{"formula": "AgAlTe2", "sg": "P-4m2", "xc": "r2SCAN", "mass density [g cm⁻³]": 5.280, "average nearest-neighbor distance [angstrom]": 2.685, "length of lattice vector a [angstrom]": 4.323, "lattice parameter c [angstrom]": 6.564, "average nearest-neighbor distance at the 4-coordinate Te site [angstrom]": 2.715}
{"formula": "InGa4P2Bi3", "sg": "R3m, No. 160", "xc": "r2SCAN", "mass density [g cm⁻³]": 6.377, "average nearest-neighbor distance [angstrom]": 2.535, "length of lattice vector a [angstrom]": 4.300, "lattice parameter c [angstrom]": 52.82, "average nearest-neighbor distance at the 4-coordinate Bi site [angstrom]": 2.711}
{"formula": "Al2TiSi", "sg": "Cmcm, No. 63", "xc": "r2SCAN", "mass density [g cm⁻³]": 3.527, "average nearest-neighbor distance [angstrom]": 2.537, "length of lattice vector a [angstrom]": 3.661, "b [angstrom]": 9.067, "lattice parameter c [angstrom]": 7.371, "average nearest-neighbor distance at the 13-coordinate Ti site [angstrom]": 2.900}
{"formula": "NaSrCaInBr6", "sg": "R3", "xc": "r2SCAN", "mass density [g cm⁻³]": 3.534, "average nearest-neighbor distance [angstrom]": 2.959, "length of lattice vector a [angstrom]": 7.711, "lattice parameter c [angstrom]": 20.39, "average nearest-neighbor distance at the 6-coordinate Sr site [angstrom]": 3.052}
{"formula": "NiPd3Si8", "sg": "Pm-3m", "xc": "r2SCAN", "mass density [g cm⁻³]": 5.462, "average nearest-neighbor distance [angstrom]": 2.396, "length of lattice vector a [angstrom]": 5.680, "average nearest-neighbor distance around Ni (CN = 8) [angstrom]": 2.364, "average nearest-neighbor distance around Pd (CN = 8) [angstrom]": 2.493}
{"formula": "orthorhombic perovskite MgGeO3", "xc": "HSE06", "mass density [g cm⁻³]": 5.277, "average nearest-neighbor distance [angstrom]": 1.915, "length of lattice vector a [angstrom]": 5.119, "b [angstrom]": 7.217, "lattice parameter c [angstrom]": 4.939, "average nearest-neighbor distance at the 6-coordinate Ge site [angstrom]": 1.894, "experiment": "MgGeO3 (ilmenite, R-3): density 4.97 g/cm³"}
{"formula": "Cs3FCl2", "sg": "P-3m1, No. 164", "xc": "HSE06", "mass density [g cm⁻³]": 3.594, "average nearest-neighbor distance [angstrom]": 3.306, "length of lattice vector a [angstrom]": 4.708, "lattice parameter c [angstrom]": 11.76, "average nearest-neighbor distance at the 6-coordinate Cl site [angstrom]": 3.463}
{"formula": "BaIrAsO6", "sg": "P312", "xc": "HSE06", "mass density [g cm⁻³]": 6.443, "average nearest-neighbor distance [angstrom]": 1.947, "length of lattice vector a [angstrom]": 5.082, "lattice parameter c [angstrom]": 5.767, "average nearest-neighbor distance at the 6-coordinate Ir site [angstrom]": 1.949}
{"formula": "TaAu3Se4", "sg": "P-43m, No. 215", "xc": "r2SCAN", "mass density [g cm⁻³]": 8.038, "average nearest-neighbor distance [angstrom]": 2.534, "length of lattice vector a [angstrom]": 6.080, "average nearest-neighbor distance at the 4-coordinate Ta site [angstrom]": 2.499}
{"formula": "In3Sc2N5", "sg": "Imm2, No. 44", "xc": "r2SCAN", "mass density [g cm⁻³]": 5.544, "average nearest-neighbor distance [angstrom]": 2.123, "length of lattice vector a [angstrom]": 3.508, "b [angstrom]": 17.41, "lattice parameter c [angstrom]": 4.949, "average nearest-neighbor distance at the 4-coordinate In site [angstrom]": 2.166}
{"formula": "Ca2LaNbO6", "sg": "I4/m", "xc": "HSE06", "mass density [g cm⁻³]": 4.698, "average nearest-neighbor distance [angstrom]": 2.115, "length of lattice vector a [angstrom]": 5.833, "lattice parameter c [angstrom]": 8.475, "average nearest-neighbor distance at the 8-coordinate Ca site [angstrom]": 2.720}
{"formula": "MgHgSe2", "sg": "P-4m2", "xc": "r2SCAN", "mass density [g cm⁻³]": 5.708, "average nearest-neighbor distance [angstrom]": 2.600, "average nearest-neighbor distance around Mg (CN = 4) [angstrom]": 2.573, "average nearest-neighbor distance around Hg (CN = 4) [angstrom]": 2.679}
{"formula": "SrH2SnO2BrCl", "sg": "Cm", "xc": "r2SCAN", "mass density [g cm⁻³]": 4.021, "average nearest-neighbor distance [angstrom]": 1.736, "length of lattice vector a [angstrom]": 11.46, "b [angstrom]": 3.991, "lattice parameter c [angstrom]": 7.177, "∠(a, c) of the conventional cell [deg]": 116.5}
{"formula": "VLiS3", "sg": "Cm, No. 8", "xc": "r2SCAN", "mass density [g cm⁻³]": 2.271, "average nearest-neighbor distance [angstrom]": 2.180, "length of lattice vector a [angstrom]": 12.32, "b [angstrom]": 3.720, "lattice parameter c [angstrom]": 5.483, "∠(a, c) of the conventional cell [deg]": 116.3}
{"formula": "Zn2RhTa", "sg": "P4mm, No. 99", "xc": "r2SCAN", "mass density [g cm⁻³]": 11.66, "average nearest-neighbor distance [angstrom]": 2.635, "length of lattice vector a [angstrom]": 2.984, "lattice parameter c [angstrom]": 6.632, "average nearest-neighbor distance at the 12-coordinate Rh site [angstrom]": 2.763}
{"formula": "GaMn2Ti", "sg": "Fm-3m, No. 225", "case": "biaxially strained by -1.2% in the (001) plane", "xc": "r2SCAN", "remark": "doubtful", "mass density [g cm⁻³]": 6.700, "average nearest-neighbor distance [angstrom]": 2.636, "minimum distance from Ga to its nearest neighbors [angstrom]": 2.636, "longest Ga bond length in the first coordination shell [angstrom]": 2.636, "out-of-plane strain normal to (001) [%]": 1.368}